{"formula": "F-43m ScAuSn(110) on Fm-3m BaF2(110)", "xc": "r2SCAN+rVV10 with HSE06 band edges", "valence-band edge of ScAuSn above that of BaF₂ [eV]": 6.09, "conduction-band edge of ScAuSn above that of BaF₂ [eV]": -2.59}
{"formula": "P3̄m1 SnS₂(0001) on top of P2₁/c Ba₃P₁₄(101̄)", "xc": "r2SCAN+rVV10", "interface separation energy [J/m²]": 0.25, "shortest interfacial contact distance [angstrom]": 2.11, "interface dipole potential [eV]": 1.13}
{"formula": "Pnma BiF₃(101) on top of P6₃/mmc SrIn₂P₂(0001)", "xc": "r2SCAN+rVV10", "interface separation energy [J/m²]": 0.92, "shortest interfacial contact distance [angstrom]": 2.10, "interface dipole potential [eV]": 0.48}
{"formula": "Zn(0001) on CaO(001) (rock salt structure)", "xc": "r2SCAN+rVV10", "remark": "this method failed a lab check: a work of adhesion's change between two substrates", "work of interfacial separation per unit area [J/m²]": 0.76, "Wad (capped at 2γ_metal) [J/m²]": 0.76, "contact angle [°]": 71}
{"formula": "P-4m2 InGaSb2(100) [zincblende (110)] on Cmc21 Bi2SiO5(110)", "xc": "r2SCAN+rVV10", "interface separation energy [J/m²]": 0.53, "shortest interfacial contact distance [angstrom]": 2.09, "interface dipole potential [eV]": 1.56}
{"formula": "Pnnm CrB4(101) on Pnma BaI2(100)", "xc": "r2SCAN+rVV10 with HSE06 band edges", "remark": "this method failed a lab check: a barrier's change between two metals on one substrate", "electron injection barrier [eV]": 1.84, "hole injection barrier [eV]": 2.06}
{"formula": "P63/mmc Zr(0001) on Pa-3 FeS2(100)", "xc": "r2SCAN+rVV10", "shortest interfacial contact distance [angstrom]": 2.43, "interface dipole potential [eV]": -0.19}
{"formula": "Pd₂Ga/α-Ga₂O₃(0001) Schottky junction", "xc": "r2SCAN with HSE06 band edges", "remark": "this method failed its lab check", "electron injection barrier [eV]": 1.67, "hole injection barrier [eV]": 2.95}
{"formula": "ReO3 on Si(001)", "xc": "r2SCAN with HSE06 band edges", "remark": "this method failed its lab check", "electron injection barrier [eV]": 0.35, "hole injection barrier [eV]": 0.77}
{"formula": "AlTaO₄–Ge interface", "xc": "r2SCAN with hybrid band edges", "remark": "a learned potential made the glass; this method failed its lab check", "ΔEc (AlTaO₄ relative to Ge) [eV]": 2.208, "ΔEv (hole barrier) [eV]": 3.535}
{"formula": "C2/m TiO(201̄) on top of P4/mmm BaNb₄O₆(001)", "xc": "r2SCAN+rVV10", "interface separation energy [J/m²]": 2.85, "shortest interfacial contact distance [angstrom]": 2.04, "work function of TiO minus that of BaNb₄O₆ [eV]": -0.32}
{"formula": "Y₂C/4H-SiC(0001) Schottky junction", "xc": "r2SCAN", "energy per unit interface area [J/m²]": 0.84}